crystal, space group, functional, result
PbSn(AsO₄)₂, C2/m, DFT-r2SCAN, "hole mass 3° off the a-axis 2.6 m_0; valence-band hole effective mass at an angle of 3° to the reciprocal axis c* 4.8 m_0; m*h,b 6.0 m_0"
WCo intermetallic, R3̄m, DFT-r2SCAN, average Bader volume of W 14.9 Å3; average Bader volume of Co 10.9 Å3
C15H13ClN4O2, P-1, r²SCAN with spin–orbit coupling, SOC-induced valence-band spin splitting 0.00 meV; valence-band spin-splitting constant 0.00 eV Å; spin splitting of the conduction band 0.00 meV; spin-splitting strength α in the conduction band 0.00 eV Å
Y2Rh5Sb2, P4/mmm, DFT-r2SCAN, worst-axis ρ0λ 21.2 ×10⁻¹⁶ Ω m²
SrCa(O₂)₂, C2, DFT-r2SCAN, slope of Eg versus pressure 32.5 meV/GPa; theoretical volumetric deformation potential of the energy gap -2.72 eV; theoretical logarithmic volume derivative of the minimum direct bandgap -4.07 eV; bulk modulus (K) 83.8 GPa
bismuth magnesium vanadium oxide BiMgVO₅, P2₁/c, r²SCAN shifted to the HSE06 gap, refractive index at 589 nm for light polarized almost perpendicular to the bc plane 2.09; refractive index at 5° from [001] at a wavelength of 589 nm 2.15; index of refraction for b-polarized light (589 nm) 2.19
cesium gadolinium zinc selenide CsGdZnSe₃, Cmcm, r²SCAN+rVV10, average Bader volume of Cs 37.6 Å3; average Bader volume of Gd 17.1 Å3; average Bader volume of Zn 14.4 Å3; average Bader volume of Se 37.1 Å3
CaCoP₄O₁₂, C2/c, r²SCAN+U shifted to the HSE06 gap, index of refraction at 45° to the a-axis for a wavelength of 589 nm 1.59; index of refraction for b-polarized light (589 nm) 1.61; refractive index at 16° from [001] at a wavelength of 589 nm 1.62
La₃YNi₂ intermetallic, C2/m, DFT-r2SCAN, worst-axis ρ0λ 52.6 ×10⁻¹⁶ Ω m²; degree of spin polarization of the current -2 %
C15 ZrW₂, -, DFT-r2SCAN, compression modulus 222 GPa
Sc₈Ge₃AsTe₄, R3̄m, DFT-r2SCAN, mean atoms-in-molecules (AIM) charge on Sc 1.61 e; mean atoms-in-molecules (AIM) charge on Ge -1.94 e; mean atoms-in-molecules (AIM) charge on As -1.80 e; mean atoms-in-molecules (AIM) charge on Te -1.32 e
C₂₄H₂₈N₂O₆, P1̄, r²SCAN+rVV10, mean atoms-in-molecules (AIM) charge on C 0.24 e; mean atoms-in-molecules (AIM) charge on H 0.16 e; mean atoms-in-molecules (AIM) charge on O -1.23 e; mean atoms-in-molecules (AIM) charge on N -1.33 e